Simulation summary

crystal, symmetry, case, method, remark, valence band maximum below the vacuum level [eV]
KAuTe2, P4/mbm, "(100) surface, 4.0 Å film", revTPSS, -, 5.02
ZrBrCl, R3m, "ultrathin sheet, 1-layer-thick film", HSE06+D3(BJ), doubtful, 4.36
NaAlI4, I-4, "(100)-oriented surface, 14.3 Å thick layer", r²SCAN+rVV10, -, 6.80
GeAsSe, C2/m, "ultrathin sheet, 3L", HISS, -, 5.45
RbCrI3, C2/m, "(100)-oriented surface, 20.4 Å thick layer", HSE06, -, 5.18
CaAl2Te4, I422, "(100)-oriented surface, 4.0 Å thick layer", mTASK, -, 5.82
ordered AlP0.5As0.5, Pmn21, "(100)-oriented surface, 5.9 Å thick layer", PBEsol+D3(BJ), -, 5.56
ordered Sb2Se1.5Te1.5, -, "Si_Sb defect (site 2 of 4) in a sheet, 1 out of 8", HSE06, doubtful, 5.08
ordered CuIn0.5Ga0.5SeTe, C2, "(100)-oriented surface, 11.8 Å thick layer", PBEsol, -, 4.78
ZrSe2I2, -, "Hf_Zr defect in a sheet, dopant: Hf, 16.7%", HSE06, -, 6.37
CuPt-ordered Ga2PAs, R3m, "(11-20) surface, 7.8 Å film", LDA, -, 5.34
NiO2, R-3m, "ultrathin sheet, 4L", rVV10, -, 8.12
RbNbAsO5Cl, P4/nmm, "(100)-oriented surface, 10.0 Å thick layer", r²SCAN+D3(BJ)-ATM, -, 7.69
CuTa2O6, Imm2, "(100)-oriented surface, 5.7 Å thick layer", r²SCAN+D3(BJ)-ATM, -, 6.64
Y2Sc2CSn2, I4/mmm, "(001)-oriented surface, 15.5 Å thick layer", mTASK, -, 2.40
Ba2CaMoO6, C2/m, "(010)-oriented surface, 8.8 Å thick layer", HSE06, -, 6.12
ordered Si0.5Ge0.5, P4122, "(001)-oriented surface, d_slab = 9.7 Å, hydrogen termination", HSE06, -, 5.29
BaMg2As2, I4/mmm, "(100)-oriented surface, 12.9 Å thick layer", LDA, -, 4.02
IrSbS, Pca21, "(010) surface, 12.0 Å film", r2SCAN, -, 4.96
Ca2NCl, P63/mmc, "(11-20) surface, 5.4 Å film", r²SCAN+D3(BJ), doubtful: the result may owe much to the strain of another method's geometry, 3.12
CdGeN2, Pna21, "(010) surface, 10.3 Å film", r2SCAN, -, 5.90
CrS2, R3m, "sheet, 3 layers", rMGGAC, doubtful, 5.88
Pb2SnSTe2, P3m1, "(11-20)-oriented surface, 11.0 Å thick layer", HSE06, -, 4.85
ordered Hg0.4Zn0.6Te, Cm, "(010)-oriented surface, 6.6 Å thick layer", HSEsol, -, 5.63